DFT results

formula; symmetry; system; functional; remark; HSE06+MBD-FI exfoliation energy [meV/Å²]
monoclinic Cu(NO3)2; P2_1/c, No. 14; scheme: MBD-FI, parts: layers; HSE06+MBD-FI (on r2SCAN+U+rVV10's structures); -; 6.5
hexagonal Zr2TeI2; P6_3/mmc, No. 194; scheme: MBD-FI, parts: layers; HSE06+MBD-FI; -; 18.8
monoclinic RbCu(OH)4; C2/m, No. 12; scheme: MBD-FI, parts: layers; HSE06+MBD-FI (on r2SCAN+rVV10's structures); unreliable with an alkali metal; 35.4
rhombohedral VS2; R-3m, No. 166; scheme: MBD-FI, parts: layers; HSE06+MBD-FI (on r2SCAN+rVV10's structures); -; 11.0
triclinic Sn2(OH)Cl2F3; P1, No. 1; scheme: MBD-FI, parts: layers; HSE06+MBD-FI (on r2SCAN+rVV10's structures); -; 28.4
BiCu2SbS4; Pmn21; scheme: MBD-FI, parts: layers; HSE06+MBD-FI (on r2SCAN+rVV10's structures); -; 54.9
rhombohedral CoTeO3; R-3, No. 148; scheme: MBD-FI, parts: layers; HSE06+MBD-FI (on r2SCAN+U+rVV10's structures); -; 11.3